{"formula": "KAg3ZrSe2S2", "sg": "Cmm2", "xc": "MACE-MPA-0+D3(BJ) (machine-learned potential)", "formation energy [eV per atom]": -0.74}
{"formula": "Y3CBi", "sg": "P6_3/mmc", "xc": "r²SCAN", "formation energy [eV per atom]": -0.69}
{"formula": "GaB2P2Sb", "sg": "P3m1", "xc": "r²SCAN", "formation energy [eV per atom]": -0.02}
{"formula": "CoPtNi3Cu2Al7", "sg": "Amm2", "xc": "vdW-DF2", "remark": "doubtful: it includes the strain energy of another functional's geometry", "formation energy [eV per atom]": -0.49}
{"formula": "Co2PdNi", "sg": "P3m1", "xc": "r²SCAN", "formation energy [eV per atom]": 0.06}
{"formula": "ordered Y2Si0.5Ge0.5S", "sg": "I-4m2", "xc": "PBEsol", "formation energy [eV per atom]": -1.55}
{"formula": "VWMoRu", "sg": "F-43m", "xc": "r²SCAN", "formation energy [eV per atom]": -0.08}
{"formula": "La2AgAs", "sg": "Cmcm", "xc": "r²SCAN", "formation energy [eV per atom]": -0.96}
{"formula": "Mg2GeO4", "sg": "Fd-3m", "xc": "HSE06", "formation energy [eV per atom]": -2.47}
{"formula": "BaSr2RuO5", "sg": "Imm2", "xc": "SevenNet-0 (machine-learned potential)", "formation energy [eV per atom]": -2.16}
{"formula": "BeZn2Te3", "sg": "Imm2", "xc": "r2SCAN+rVV10", "remark": "doubtful: it includes the strain energy of another functional's geometry", "formation energy [eV per atom]": -0.50}
{"formula": "SrInAlTe4", "sg": "P4/nbm", "xc": "r2SCAN+rVV10", "remark": "doubtful: it includes the strain energy of another functional's geometry", "formation energy [eV per atom]": -0.95}
{"formula": "TaCu2Al", "sg": "P4mm", "xc": "r2SCAN-L", "remark": "doubtful: it includes the strain energy of another functional's geometry", "formation energy [eV per atom]": -0.13}
{"formula": "ScHfCo2", "sg": "P4/mmm", "xc": "HSE06", "remark": "doubtful: it includes the strain energy of another functional's geometry", "formation energy [eV per atom]": -0.53}
{"formula": "ordered Mg0.5Hg0.5SiP2", "sg": "I-4", "xc": "PET-OMAD-S+D3(BJ) (machine-learned potential)", "formation energy [eV per atom]": -0.24}
{"formula": "ordered Hf0.125Zr0.25Ti0.625N", "sg": "R3m", "xc": "PBEsol", "formation energy [eV per atom]": -1.88}
{"formula": "Rb2CaCl2I2", "sg": "I4/mmm", "xc": "r²SCAN", "formation energy [eV per atom]": -2.25}
{"formula": "La2TiZnBiAsO2", "sg": "I2_12_12_1", "xc": "HSE06", "remark": "doubtful: it includes the strain energy of another functional's geometry", "formation energy [eV per atom]": -1.88}
{"formula": "KTlCdSnTe4", "sg": "I222", "xc": "vdW-DF3-opt2", "remark": "doubtful: it includes the strain energy of another functional's geometry", "formation energy [eV per atom]": -0.46}
{"formula": "PtNi5", "sg": "P4/mmm", "xc": "HSE06", "remark": "doubtful: it includes the strain energy of another functional's geometry", "formation energy [eV per atom]": -0.10}
{"formula": "Sc6CuAuAl4", "sg": "I4/mmm", "xc": "PBEsol", "formation energy [eV per atom]": -0.49}
{"formula": "Fe3S", "sg": "I-4", "xc": "HSE06", "remark": "doubtful: it includes the strain energy of another functional's geometry", "formation energy [eV per atom]": 0.06}
{"formula": "SrSb2O6", "sg": "C2/m", "xc": "r²SCAN", "formation energy [eV per atom]": -2.01}
{"formula": "TiMo2RuN4", "sg": "P-3m1", "xc": "HSE06", "remark": "doubtful: it includes the strain energy of another functional's geometry", "formation energy [eV per atom]": -0.44}